wurtzite CdTe (space group P63mc) was studied in PBEsol, where its energy relative to the zinc blende structure equals 4.02 meV/atom. Within PET-OMat-S (machine-learned potential), hexagonal boron monophosphide (space group P-6m2, #187) is found to have an energy relative to the zinc blende structure of 1319 meV/atom. Within Stillinger-Weber (force field), hexagonal zinc monosulfide (hexagonal wurtzite as starting point) is found to have an energy relative to the zinc blende structure of 0.00 meV/atom. Within PBE, cubic zinc monoselenide (space group Fm-3m, #225) (remark: doubtful: it includes the strain energy of another functional's geometry) is found to have an energy relative to the zinc blende structure of 313.0 meV/atom. Within LAK, trigonal mercury(II) sulfide (space group P3<sub>1</sub>21, #152) (remark: doubtful: it includes the strain energy of another functional's geometry) is found to have an energy relative to the zinc blende structure of 218.2 meV/atom. wurtzite InSb (space group P63mc) (started as Cmc21) was studied in r²SCAN+rVV10, where its energy relative to the zinc blende structure equals 11.90 meV/atom. hexagonal boron nitride (space group P6<sub>3</sub>/mmc, #194) was studied in PBE+rVV10L, where its energy relative to the zinc blende structure equals 1744 meV/atom. Within LDA, wurtzite ZnTe (space group P63mc) is found to have an energy relative to the zinc blende structure of 7.03 meV/atom.